First-principles data

crystal & space group & case & functional & remark & result \\
\hline
ScTeI & P3m1 & sheet, 1 layer & HSE06+D3(BJ) & doubtful & E_vac − E_CBM 3.26 eV \\
MoWS2Te2 & P-3m1, trigonal & - & HSE & doubtful: it includes the strain energy of another functional's geometry & formation enthalpy -0.52 eV/atom \\
Ti3SiO & Cmcm & As substituting for Si, 1 in 6 & HSE & - & electronic density of states near the Fermi level (within about 0.4 eV) 0.301 states/eV per atom \\
rhombohedral Al4C3 & R-3m, rhombohedral & point defect Mn_Al (site 2 of 2), 1 out of 16 & GAM & - & total magnetic moment per cell 4 μ_B; maximum site-projected spin moment 3.864 μ_B \\
Y2NiAl8 & P4/mmm & neutral Al vacancy (site 2 of 3), 33-atom cell, from the pure elements & r²SCAN & - & E_f 1.58 eV \\
YbBr2(010) slab & Pnnm, orthorhombic & 10.1 Å thick layer & SCAN+rVV10 & 4f levels left out & E_vac − E_CBM 2.67 eV \\
ordered Hf0.5Ti0.5Te2 & P-3m1, trigonal & - & rev-vdW-DF2 & - & electronic density of states near the Fermi level (within about 0.4 eV) 0.451 states/eV per atom \\
ZnAl3 & P4/mmm & (110) surface, 6.0 Å film & GGA-PBEsol & - & work function φ 4.51 eV \\
Ir2MnHf(110) slab & Fm-3m, cubic & 4.4 Å thick layer & r²SCAN & - & net magnetization 1.16 μ_B/atom \\
Au2Sn & I4/mmm & (110) surface, 13.1 Å film & r2SCAN+SOC & - & work function φ 4.58 eV \\
Al3FeMn2(110) slab & P4/mmm, tetragonal & 4.0 Å thick layer & PBEsol+DMFT & - & largest long-lived d-shell local moment in the paramagnetic state 3.095 μ_B; maximum instantaneous local moment of a d shell 3.330 μ_B \\
NiHg2TeO6 & R-3, rhombohedral & point defect Te_Hg[0], 40-atom supercell, referenced to the pure elements & GGA-PBEsol & not the ground state & E_f -0.48 eV \\